Calculated properties

According to PBEsol, SiO2: α-quartz with 1 N and 3 O added, in charge state −1, structure 4cde57 has an energy from the start of -7.78 eV.